DFT results

Al-doped polar orthorhombic ZrO2 (Pca2₁) with Al on 6.25% of cation sites and charge-compensating vacancies on 1.56% of O sites ((001) film at +1% biaxial strain, one quasi-random Zr30Al2O63 cell) was studied in r2SCAN+rVV10 (remark: not checked against measurements), where its unit-cell parameter a equals 5.309 Å, its cell length b equals 5.094 Å and its c-axis lattice constant equals 5.040 Å.

Er-doped polar orthorhombic HfO2 (Pca2₁) with Er on 18.8% of cation sites and charge-compensating vacancies on 4.69% of O sites (stress-free, one quasi-random Hf26Er6O61 cell) was studied in r2SCAN+rVV10 (remark: not checked against measurements; the polar phase is strongly distorted), where its unit-cell parameter a equals 5.201 Å, its cell length b equals 5.091 Å and its c-axis lattice constant equals 5.115 Å.

Within DFT-PBEsol, Ca-Zr co-doped wurtzite AlN with 8.33% Ca and 8.33% Zr on the cation sites ((0001) film at -2% biaxial strain, one quasi-random Al40Ca4Zr4N48 cell) (remark: not checked against measurements) is found to have a unit-cell parameter a of 3.149 Å and a c-axis lattice constant of 5.131 Å.

Within r2SCAN+rVV10, Si-doped wurtzite Al0.75Sc0.25N with Si on 6.25% of cation sites and charge-compensating vacancies on 2.08% of cation sites ((0001) film at +2% biaxial strain, one quasi-random Al32Sc12Si3N48 cell) (remark: not checked against measurements) is found to have a unit-cell parameter a of 3.277 Å and a c-axis lattice constant of 4.887 Å.

Within DFT-r2SCAN, Ca-Hf co-doped wurtzite GaN with 16.7% Ca and 16.7% Hf on the cation sites ((0001) film at -2% biaxial strain, one quasi-random Ga32Ca8Hf8N48 cell) (remark: not checked against measurements) is found to have a unit-cell parameter a of 3.288 Å and a c-axis lattice constant of 5.404 Å.

Sc-substituted wurtzite GaN (37.5% cation-site substitution) (stress-free, one quasi-random Ga30Sc18N48 cell) was studied in r2SCAN+rVV10, where its unit-cell parameter a equals 3.315 Å and its c-axis lattice constant equals 5.191 Å.

Within r2SCAN+rVV10, Ca/F co-substituted rutile TiO2 (1 Ti-site Ca and 2 O-site F per 8 f.u.) (lowest arrangement found, stress-free, space group P1, the ideal rutile cell's axes a ≤ b) (remark: not checked against measurements) is found to have a cell parameter a of 4.645 Å, a unit-cell dimension b of 4.665 Å, a c lattice parameter of 3.027 Å, a formula-unit volume of 32.79 Å^3 and a maximum deviation of the cell angles from 90° of 0.9 deg.

Within r2SCAN+rVV10, anatase-phase TiO2 with 1 In substituted for Ti and 1 Li inserted interstitially in a cell of 8 formula units (lowest arrangement found, stress-free, space group Cm, the ideal anatase cell's axes a ≤ b) (remark: not checked against measurements) is found to have a cell parameter a of 3.822 Å, a unit-cell dimension b of 3.851 Å, a c lattice parameter of 9.659 Å, a formula-unit volume of 35.54 Å^3 and a maximum deviation of the cell angles from 90° of 0.2 deg.